1. an isolated pair of neutral Cr and Y atoms, lowest electronic state found, head-on collision, by centre-of-mass energy: scalar-relativistic MP2 (remark: not checked against measurements) minimum interatomic separation R_min in a collision at 1 eV 2.158 Å, minimum interatomic separation R_min in a collision at 100 eV 1.015 Å, minimum interatomic separation R_min in a collision at 300 eV 0.802 Å, minimum interatomic separation R_min in a collision at 1000 eV 0.578 Å, minimum interatomic separation R_min in a collision at 3000 eV 0.3987 Å
2. pristine TiN(100) against an amorphous Al2O3 surface carrying 7.2 OH groups per nm², initial uptake of bis(ethylbenzene)molybdenum after the inhibitor aniline (100 Pa; a full layer wherever it stays), P_prec = 10 Pa: transition-state theory on optB88-vdW//r²SCAN+rVV10 (no better than guessing on published processes) (remark: r2SCAN+rVV10 missed its lab check on sticking probabilities; first steps on ideal surfaces, not a film's selectivity; one patch of a glass that a learned potential made; the limits are for a further step that takes 1 s or no time; the slab has a lower form; this approach missed its lab check on selectivity; uptake on TiN(100) may be too low) lower limit of log10(uptake rate on TiN(100) / uptake rate on Al2O3) at 150 °C -46.7, log10 of the TiN(100)/Al2O3 uptake rate ratio, upper limit, at 150 °C -39.6
3. amorphous Si3N4 with 4.3 NH2 and 4.3 NH per nm², HfI4 adsorbed on a full inhibitor layer of acetylacetone (enol) (bound by Hacac + NH2* → C5H7O2* + NH3; 3.4 per nm²), less one molecule per cell,, 1.16 nm² cell, gas at 10 Pa: transition-state theory on r²SCAN+rVV10 (remark: not checked against measurements; one patch of a glass that a learned potential made; the slab has a lower form; with estimated vibrations) log10 of the equilibrium fractional coverage by the intact molecule at 250 °C, ignoring reactions 0.0
4. F adatom layer on CoAl(110) terminated by both Al and Co atoms, surface cell area 0.91 nm²: r²SCAN+rVV10//rev-vdW-DF2 (remark: not checked against measurements; lies above a mixture of thinner and denser layers in rev-vdW-DF2; the slab's lower magnetic state isn't used) average formation energy per adsorbed species at 6.6 per square nanometre, relative to F2 in the gas phase -3.95 eV